SiC (space group No. 216), Mg_Si at the perfect screw dislocation, Burgers vector 1/2⟨110⟩, line along ⟨110⟩, core structure: glide set, reconstructed with a double period, one defect per 12.3 Å of line
functional: HSE06 on r²SCAN geometries
remark: not checked against measurements
most stable charge state (at the core, Fermi level at mid-gap): 0.00 e
most stable charge state (in the bulk, Fermi level at mid-gap): -1 e
transition level above the bulk valence band (0/-1, at the core): 1.18 eV
transition level above the bulk valence band (-1/-2, at the core): 1.93 eV
transition level above the bulk valence band (+1/0, in the bulk): 0.48 eV
transition level above the bulk valence band (0/-1, in the bulk): 0.80 eV

GaAs (space group No. 216), Mn substituting for Ga at the Ga core of an intrinsic (vacancy-type) Frank partial, partial with b = 1/3⟨111⟩ bounding a (111) stacking fault, ξ ∥ ⟨110⟩, lowest-energy core of those found, 1 defect per 16.0 Å of line length
functional: HSE06 on r²SCAN geometries
remark: not checked against measurements
most stable charge state (at the core, Fermi level at mid-gap): -1 e
most stable charge state (in the bulk, Fermi level at mid-gap): -1 e
transition level above the bulk valence band (0/-1, in the bulk): 0.09 eV